{"compound": "gaseous AlH2(CH2CHCH2)", "system": "partial pressure 10 Pa in 100 Pa of N2", "method": "unimolecular rate theory on ωB97M(2)//PBE0-D3(BJ)", "remark": "the same calculation in ωB97M-V missed its lab check on main-group rates", "log10 of the total one-step unimolecular decomposition rate in s⁻¹ (100 °C)": -5.4, "log10 of the total one-step unimolecular decomposition rate in s⁻¹ (200 °C)": -1.5, "log10 of the total one-step unimolecular decomposition rate in s⁻¹ (300 °C)": 1.0, "log10 of the total one-step unimolecular decomposition rate in s⁻¹ (400 °C)": 2.8, "temperature at which the total one-step unimolecular decomposition rate reaches 0.01 s⁻¹ [°C]": 185}